Calculated properties

Zr₂Ag/c-BN(110) | r2SCAN with HSE06 band edges (remark: this method failed its lab check) | electron barrier 3.12 eV | hole barrier 2.66 eV
HfB₂/α-Ga₂O₃(0001) | r2SCAN with HSE06 band edges (remark: this method failed its lab check) | electron barrier -0.04 eV | hole barrier 4.66 eV
VAu2 on GaP(001) | r2SCAN with HSE06 band edges (remark: this method failed its lab check) | electron barrier 1.16 eV | hole barrier 1.07 eV
NiAs on AlAs(001) | r2SCAN with HSE06 band edges (remark: this method failed a lab check: a barrier's change between two contacts on one III–V crystal; this method failed a lab check: a barrier's change between two nitrides or other such compounds on Si or Ge) | electron barrier 1.03 eV | hole barrier 0.97 eV
monolayer antimonene contacted by TiS₂ | r2SCAN+rVV10 with HSE06 band edges (remark: this method failed a lab check: a barrier's change between two contacts, against spectra) | electron barrier 1.638 eV | hole barrier -0.169 eV
Cu(111) contact to rhombohedral MoS₂(0001) | r2SCAN+rVV10 with HSE06 band edges (remark: this method failed a lab check: a barrier's change between two metals on one substrate) | electron barrier 0.42 eV | hole barrier 0.99 eV
NiAs/AlN(0001̄) | r2SCAN with HSE06 band edges (remark: this method failed its lab check) | electron barrier 2.16 eV | hole barrier 3.44 eV
zinc blende-type BN(110)/Pt(001) interface | r2SCAN+rVV10 with HSE06 band edges | electron barrier 3.31 eV
Pb(001) on Al2O3(100) (β-gallia structure) | r2SCAN+rVV10 with HSE06 band edges | electron barrier 2.55 eV
LaSn₃(100) contact to Cu₃TaS₄(100) | r2SCAN+rVV10 with HSE06 band edges (remark: this method failed a lab check: a barrier's change between two metals on one substrate) | electron barrier 0.62 eV | hole barrier 2.22 eV
Mg/Ga₂AsSb(001) | r2SCAN with HSE06 band edges (remark: this method failed a lab check: a barrier's change between two contacts on one III–V crystal; this method failed a lab check: a barrier's change between two nitrides or other such compounds on Si or Ge) | electron barrier 0.00 eV | hole barrier 0.41 eV
Au(111) on Sb2O3(100) (valentinite structure) | r2SCAN+rVV10 with HSE06 band edges | electron barrier 1.33 eV
MoSi₂(001) contact to InTaO₄(010) | r2SCAN+rVV10 with HSE06 band edges (remark: this method failed a lab check: a barrier's change between two metals on one substrate) | electron barrier 1.01 eV | hole barrier 4.35 eV
NbC(100) contact to Li₃N(112̄0) | r2SCAN+rVV10 with HSE06 band edges (remark: this method failed a lab check: a barrier's change between two metals on one substrate) | electron barrier 0.14 eV | hole barrier 1.87 eV
TiTe/3C-SiC(110) | r2SCAN with HSE06 band edges (remark: this method failed its lab check) | electron barrier 0.49 eV | hole barrier 1.74 eV
Co in place of Ti at the interface of C54-TiSi2(010) on Si(001), 1.35×10¹⁴ per cm² | r2SCAN (remark: another sort of site lies lower; an idealized interface; this method failed its lab check) | electron barrier 0.38 eV | hole barrier 0.40 eV
TiGe₂(001) contact to Zr₂N₂S(0001) | r2SCAN+rVV10 with HSE06 band edges (remark: this method failed a lab check: a barrier's change between two metals on one substrate) | electron barrier -0.05 eV | hole barrier 1.48 eV
Pt₃Te₄(0001) contact to In₂Se₃(101̄0) | r2SCAN+rVV10 with HSE06 band edges (remark: this method failed a lab check: a barrier's change between two metals on one substrate) | electron barrier 0.77 eV | hole barrier 1.09 eV
GaN channel with an a-Ga₂Zr₂O₇ dielectric | r2SCAN with hybrid band edges (remark: a learned potential made the glass; this method failed a lab check: barrier for electrons) | electron barrier 1.36 eV
In/Ge(110) | r2SCAN with HSE06 band edges | electron barrier 0.70 eV | hole barrier -0.05 eV [lab value: In on Ge: Schottky barrier for electrons 0.64 eV (300 K)]
PtCoO₂(011̄2) contact to cubic GaN(110) | r2SCAN+rVV10 with HSE06 band edges (remark: this method failed a lab check: a barrier's change between two metals on one substrate) | electron barrier 1.01 eV | hole barrier 1.99 eV
PtSi(101) contact to cubic La₂O₃(110) | r2SCAN+rVV10 with HSE06 band edges (remark: this method failed a lab check: a barrier's change between two metals on one substrate) | electron barrier 2.62 eV | hole barrier 2.29 eV
HoMg(110) contact to AlSb(110) | r2SCAN+rVV10 with HSE06 band edges (remark: this method failed a lab check: a barrier's change between two metals on one substrate; 4f levels left out) | electron barrier 0.82 eV | hole barrier 0.74 eV
ScB₁₂/SiGe(110) | r2SCAN with HSE06 band edges (remark: this method failed its lab check) | electron barrier 0.56 eV | hole barrier 0.47 eV
corundum-type Ga₂O₃(112̄0)/Sn(100) interface | r2SCAN+rVV10 with HSE06 band edges | electron barrier 0.53 eV
Hf₃Si₂/3C-SiC(001) | r2SCAN with HSE06 band edges (remark: this method failed its lab check) | electron barrier 0.84 eV | hole barrier 1.38 eV
CrSi/AlN(0001) | r2SCAN with HSE06 band edges (remark: this method failed its lab check) | electron barrier 2.48 eV | hole barrier 3.13 eV
Au/InGaAs₂(110) | r2SCAN with HSE06 band edges (remark: this method failed a lab check: a barrier's change between two contacts on one III–V crystal; this method failed a lab check: a barrier's change between two nitrides or other such compounds on Si or Ge) | electron barrier 0.17 eV | hole barrier 0.34 eV
Co₂FeGa(100) contact to monoclinic Al₂O₃(100) | r2SCAN+rVV10 with HSE06 band edges (remark: this method failed a lab check: a barrier's change between two metals on one substrate) | electron barrier 1.82 eV | hole barrier 4.82 eV
monolayer SnS₂ contacted by MoSi₂(110) | r2SCAN+rVV10 with HSE06 band edges (remark: the sheet didn't stay whole; this method failed a lab check: a barrier's change between two contacts, against spectra) | electron barrier 0.221 eV | hole barrier 2.243 eV
TaB₂(101̄1) contact to LaOS(201) | r2SCAN+rVV10 with HSE06 band edges (remark: this method failed a lab check: a barrier's change between two metals on one substrate) | electron barrier 1.56 eV | hole barrier 0.96 eV
Al_Si at the Ti(0001)/4H-SiC(0001) interface, 3.05×10¹⁴ per cm² | HSE06 (remark: the cell has a built-in field; a lone dopant may differ; an idealized interface; the same calculation in r2SCAN failed its lab check on Si and Ge) | electron barrier 2.35 eV | hole barrier 0.79 eV